First-principles data

crystal; symmetry; method; density [g/cm^3]; avg. NN distance rNN [angstrom]; a-axis length [angstrom]; lattice parameter b [angstrom]; c-axis lattice parameter [angstrom]; β (conventional cell) [degrees]
SnZrPtSTe₄Se; Cm, monoclinic; DFT-PBEsol; 7.301; 2.647; 19.56; 3.896; 6.129; 91.70